Simulation summary

## Au8AgIn2 (space group #71), (001) slab, d_slab = 5.9 Å
HSE06 results
remark: doubtful: it includes the strain energy of another functional's geometry
γ_surf: 0.83 J m-2

## Hf2ZrCoCu2Al3 (space group #38)
MACE-MPA-0 (machine-learned potential) results
E_form: -0.50 eV atom⁻¹

## Cu5AgAl9 (space group #5)
PBEsol results
electronic DOS in a window of about ±0.4 eV centered on the Fermi energy: 0.310 states/eV per atom
mixing energy relative to Ag2Al3 and Cu2Al3 in the Immm structure: 10.08 meV atom⁻¹

## Ca2CdSb2 (space group #62), (110) slab, d_slab = 7.7 Å
HSE03 results
IP: 4.13 eV